Computed values

At the PBE level, ordered Ni3Ge0.5Si0.5 (space group P4/mmm, tetragonal) (under biaxial strain of -1% in the (001) plane) shows an out-of-plane strain normal to (001) of 1.036 %.
According to PBEsol, ReMoO6 (space group P4/mmm, tetragonal) (under biaxial strain of -2% in the (001) plane) has an out-of-plane strain normal to (001) of 0.345 %.
At the r2SCAN level, Ta2Nb2CN3 (space group I4/mmm) (+1.5% biaxial strain in the (001) plane) shows an out-of-plane strain normal to (001) of -0.633 %.
According to PBE, ordered Mg0.5Zn0.5O (space group P-4m2, tetragonal) (under biaxial strain of -2% in the (001) plane) has an out-of-plane strain normal to (001) of 2.918 %.
According to PBE, K2PdF4 (potassium tetrafluoropalladate(II)) (space group I4/mmm, tetragonal) (under biaxial strain of -2% in the (001) plane) has an out-of-plane strain normal to (001) of 1.663 %.
At the PBEsol level, Li2PbGeS4 (space group I-4, tetragonal) (under biaxial strain of -1% in the (001) plane) shows an out-of-plane strain normal to (001) of 1.299 %.
At the PBEsol level, HfO2 (hafnium dioxide) (space group P4_2/nmc, tetragonal) (under biaxial strain of +0.5% in the (001) plane) shows an out-of-plane strain normal to (001) of -0.204 %.
According to PBEsol, BaSrTi2O6 (BST 50/50) (space group P4mm, tetragonal) (under biaxial strain of -1.5% in the (001) plane) has an out-of-plane strain normal to (001) of 2.013 %.
According to PBE, Hf2Rh3Zn3 (space group P4mm, tetragonal) (under biaxial strain of +1% in the (001) plane) has an out-of-plane strain normal to (001) of -1.399 %.
At the r2SCAN level, TaN (tantalum mononitride) (space group I4_1md, tetragonal) (under biaxial strain of -1% in the (001) plane) shows an out-of-plane strain normal to (001) of 0.456 %.
At the PBE level, Ca2Mn2N (space group P4/mmm, tetragonal) (under biaxial strain of -0.5% in the (001) plane) shows an out-of-plane strain normal to (001) of 0.186 %.
According to PBEsol, CoNi2Sn6 (space group I4/mmm, tetragonal) (under biaxial strain of -1.6% in the (001) plane) has an out-of-plane strain normal to (001) of 1.390 %.
According to PBE, Na2Re2AsP (space group P4mm) (+1.5% biaxial strain in the (001) plane) has an out-of-plane strain normal to (001) of -1.189 %.
At the PBEsol level, TiTaW2Mo4 (space group P4/mmm, tetragonal) (under biaxial strain of +0.75% in the (001) plane) shows an out-of-plane strain normal to (001) of -0.535 %.
According to PBE, Sr2HfRuO6 (space group P4/mcc, tetragonal) (under biaxial strain of +1.2% in the (001) plane) has an out-of-plane strain normal to (001) of -0.625 %.
According to PBEsol, MnFe5Ni6 (space group P4/mmm) (-1% biaxial strain in the (001) plane) has an out-of-plane strain normal to (001) of 0.941 %.
According to PBEsol, Sr3Co2O5Cl2 (space group I4/mmm, tetragonal) (under biaxial strain of +1% in the (001) plane) has an out-of-plane strain normal to (001) of -1.356 %.
At the PBE level, Zn2SiO4 (zinc orthosilicate) (space group I-42d, tetragonal) (under biaxial strain of -3% in the (001) plane) shows an out-of-plane strain normal to (001) of 4.005 %.
According to PBE, CoAgCu6 (space group P4/mmm) (-3% biaxial strain in the (001) plane) (remark: doubtful) has an out-of-plane strain normal to (001) of 4.224 %.
At the PBE level, ordered Zr0.5Ti0.5O2 (space group I-4m2, tetragonal) (under biaxial strain of +1% in the (001) plane) shows an out-of-plane strain normal to (001) of -1.275 %.
According to PBE, HoCoCd2Ga3 (space group P-4m2, tetragonal) (under biaxial strain of +1.5% in the (001) plane) has an out-of-plane strain normal to (001) of -1.399 %.
According to r2SCAN, ZrTi3NbN5 (space group I4mm, tetragonal) (under biaxial strain of +2.4% in the (001) plane) has an out-of-plane strain normal to (001) of -1.088 %.
According to PBEsol, Ba2TaSnO6 (space group P4/mmm, tetragonal) (under biaxial strain of +3.6% in the (001) plane) has an out-of-plane strain normal to (001) of -2.028 %.
According to PBEsol, LiAg3 (space group I4/mmm) (+1% biaxial strain in the (001) plane) has an out-of-plane strain normal to (001) of -1.350 %.
According to PBEsol, CuInPCl (space group I2_12_12_1, orthorhombic) (under biaxial strain of +1% in the (001) plane) (remark: doubtful) has an out-of-plane strain normal to (001) of -1.514 %.
According to PBE, Ba4Hf3ZrO10S2 (space group P4mm, tetragonal) (under biaxial strain of +1% in the (001) plane) has an out-of-plane strain normal to (001) of -0.610 %.
According to PBEsol, CeLaCo2Si2 (space group P4mm, tetragonal) (under biaxial strain of -1% in the (001) plane) has an out-of-plane strain normal to (001) of 1.292 %.
At the PBEsol level, Cu2In2SnSb (space group P-4m2, tetragonal) (under biaxial strain of +4.5% in the (001) plane) shows an out-of-plane strain normal to (001) of -3.535 %.
According to PBEsol, RuCu2Al6 (space group I4/mmm, tetragonal) (under biaxial strain of +1.5% in the (001) plane) has an out-of-plane strain normal to (001) of -1.440 %.
At the r2SCAN level, Ti5CN4 (space group I4/m, tetragonal) (under biaxial strain of +1.6% in the (001) plane) shows an out-of-plane strain normal to (001) of -0.787 %.
At the PBE level, Mn3Co2Ni (space group P4/mmm) (-1.6% biaxial strain in the (001) plane) shows an out-of-plane strain normal to (001) of 1.717 %.
At the PBE level, FeNiB2 (space group I-4m2, tetragonal) (under biaxial strain of -2.4% in the (001) plane) shows an out-of-plane strain normal to (001) of 2.327 %.